DFT results

| Compound | Space group | Case | Theory | Result |
|---|---|---|---|---|
| Mn₆N | P3̄1m, no. 162 | +1.6% biaxial strain parallel to (0001) | r²SCAN | softest optical mode frequency at q = 0 (negative if unstable) 172.2 cm⁻¹ |
| Pb5SnS4Se2 | P-3m1 | +2.4% biaxial strain in the (11-20) plane, other dimensions held | r²SCAN | strain energy per atom 12.02 meV/atom; mean in-plane stress (negative in compression) 2.788 GPa |
| Ga₂AlB₂N₅ | Imm2, no. 44 | P = 4 GPa | HISS | calculated smallest valence-to-conduction band gap at the same k-point 4.978 eV |
| SrZrP₂O₈ | C2/m, no. 12 | - | TM | atomic volume 13.8 Å³ per atom |